Calculations on Ti2TcRu in P4/mmm, No. 123 with DFT (r2SCAN) yield a heat of formation of -0.7 eV atom⁻¹. Calculations on Li2TiWO6 in R3, No. 146 with DFT (r2SCAN) yield a heat of formation of -2.7 eV atom⁻¹. Calculations on ordered Mg0.4Zn0.6Pt in Pmmm, No. 47 with DFT (PBEsol) yield a heat of formation of -0.7 eV atom⁻¹. Calculations on MoTcRh2 in Pmm2 with DFT (r2SCAN) yield a heat of formation of -0.2 eV atom⁻¹. With DFT (r2SCAN), we obtain for BaNbCoAs2 in I-4m2, No. 119 a heat of formation of -0.8 eV atom⁻¹. Calculations on Li3Zn2Co3O8 in R-3m, No. 166 with r2SCAN+rVV10 yield a heat of formation of -1.7 eV atom⁻¹. Calculations on LiBiS2 in R-3m, No. 166 with r2SCAN+rVV10 yield a heat of formation of -0.9 eV atom⁻¹. Calculations on KTi2CO2 in P-3m1 with DFT (r2SCAN) yield a heat of formation of -2.1 eV atom⁻¹.